Simulation summary

[MoOF(OH)3(H2O)]⁻ in aqueous solution, geometry: octahedral, multiplicity: 2 / B3LYP-D4/C-PCM with 12 explicit outer waters / average molybdenum–fluorine bond length 2.002 Å / mean Mo=O distance 1.696 Å / d_avg(Mo–OH) 1.994 Å / average Mo–O distance to the coordinated water molecules 2.380 Å / number of H-bonds donated by the solute to the outer waters 5 / number of H-bonds accepted from outer-shell waters 5